Calculated properties

Compound	Space group	System	Functional	Remark	Result
(010) InPt$_{2}$Ba$_{2}$ surface	C2/c, #15	film thickness 12.4 Å	PET-MAD-S 1.6 (machine-learned potential)	-	surface energy 0.82 J/m²
NiBeMg$_{5}$O$_{8}$	Immm, #71	-	r2SCAN	doubtful: the cell and its end members may not have kept one structure	energy of mixing from Mg6NiO8 and Be6NiO8 in the Fm-3m structure 45.82 meV/atom
(10$\bar{1}$1) Co$_{6}$ZrSi$_{6}$ surface	P6/mmm, #191	film thickness 7.3 Å	r2SCAN	-	theoretical band gap 0.00 eV
(100) PtTiSr$_{2}$O$_{6}$ surface	I4/m, #87	film thickness 5.5 Å	HSE06	-	ionization energy 5.79 eV